DFT results

Q: What does r2SCAN give for BaMgAg2 intermetallic [#59]?
A: The plasma frequency is 4.14 eV, the Fermi velocity vF (rms) is 5.83 ×10⁵ m/s, the ρ·λ is 18.2 ×10⁻¹⁶ Ω m², the ħω_p,min is 2.13 eV, the ωp,max is 5.07 eV and the ρ0λ along the best axis is 12.8 ×10⁻¹⁶ Ω m².